Calculated properties

orthorhombic Mn₂Co₂AlIn₃ [#69] by GGA-PBE → formation energy 0.15 eV/atom
thortveitite-type lutetium disilicate by r²SCAN (remark: doubtful: it includes the strain energy of another functional's geometry) → formation energy -3.52 eV/atom
TiGe3As4O2 [P1] by MACE-MPA-0 (machine-learned potential) → formation energy -0.60 eV/atom
Fe2PtNi9 [Cmmm] by GGA-PBEsol (remark: doubtful) → formation energy -0.06 eV/atom
rhombohedral BiSbSeTe₂ [#160], freestanding sheet, 1-layer-thick film by PET-OMAD-S+D3(BJ) (machine-learned potential) → formation energy -0.07 eV/atom
δ-GaSe [P63mc], sheet, 1 layer by vdW-DF2 (remark: doubtful: it includes the strain energy of another functional's geometry) → formation energy -0.50 eV/atom
triclinic AgSiF₆ [#2] by vdW-DF-cx → formation energy -2.36 eV/atom
trigonal Si₃SnC₂ [#150] by r²SCAN → formation energy 0.31 eV/atom
SnWO5 [Pmc21] by GGA-PBEsol → formation energy -1.70 eV/atom
TaWMo2Si8 [Cmm2] by r2SCAN+rVV10 (remark: doubtful: it includes the strain energy of another functional's geometry) → formation energy -0.41 eV/atom
Al2In2PAs2Sb [Cmmm] by GGA-PBE (remark: doubtful: it includes the strain energy of another functional's geometry) → formation energy -0.02 eV/atom
orthorhombic NiCuO₄ [#74] by r²SCAN (remark: doubtful: it includes the strain energy of another functional's geometry) → formation energy -0.51 eV/atom
Ta4Nb4C5P3 [Cm] by rev-vdW-DF2 (remark: doubtful: it includes the strain energy of another functional's geometry) → formation energy -0.33 eV/atom
monoclinic Hf₂TiZrS₈ [#10] by MACE-MPA-0+D3(BJ) (machine-learned potential) → formation energy -1.59 eV/atom
orthorhombic ZrTiNbN₃ [#44] by GGA-PBE → formation energy -1.48 eV/atom
tetragonal MgHgS₂ [#123] by GGA-PBE → formation energy -0.66 eV/atom
rhombohedral B₂NP [#160] by GGA-PBEsol → formation energy -0.35 eV/atom
tetragonal Sr₂AgO₄ [#139] by GGA-PBE → formation energy -1.61 eV/atom
monoclinic MgSb₂ [#11] by GGA-PBE (remark: doubtful: it includes the strain energy of another functional's geometry) → formation energy -0.07 eV/atom
monoclinic Sn₂SSe₃ [#7] by r²SCAN (remark: doubtful: it includes the strain energy of another functional's geometry) → formation energy -0.44 eV/atom
orthorhombic Na₂CdSiO₄ [#25] by GGA-PBE (remark: doubtful: it includes the strain energy of another functional's geometry) → formation energy -1.54 eV/atom
antimony(III) selenide, freestanding sheet by r²SCAN (remark: doubtful: it includes the strain energy of another functional's geometry) → formation energy -0.24 eV/atom
ZrSnSe₃S, freestanding sheet by PET-MAD-S 1.6 (machine-learned potential) → formation energy -0.98 eV/atom
GaAl5PSb4As [Pm] by vdW-DF-C09 (remark: doubtful: it includes the strain energy of another functional's geometry) → formation energy -0.22 eV/atom
tetragonal Pd₂LiBi [#123] by GGA-PBEsol → formation energy -0.31 eV/atom
Mg5ZnO6 [Cmmm] by LDA (remark: doubtful: it includes the strain energy of another functional's geometry) → formation energy -2.93 eV/atom
tetragonal WMoCuAl₅ [#123] by LDA (remark: doubtful: it includes the strain energy of another functional's geometry) → formation energy -0.20 eV/atom
orthorhombic Sr₃ZrHfTiO₉ [#38] by GGA-PBEsol (remark: doubtful: it includes the strain energy of another functional's geometry) → formation energy -3.31 eV/atom
Si2GeSn [R3m] by GGA-PBEsol (remark: doubtful: it includes the strain energy of another functional's geometry) → formation energy 0.12 eV/atom
monoclinic Ba₄Ge₂Se₄TeS₃ [#6] by GGA-PBEsol → formation energy -1.37 eV/atom
Zn3TeN4 [Pmn21] by PET-OMat-S (machine-learned potential) → formation energy 0.20 eV/atom
orthorhombic molybdenum tetraboride [#71] by GGA-PBEsol → formation energy -0.21 eV/atom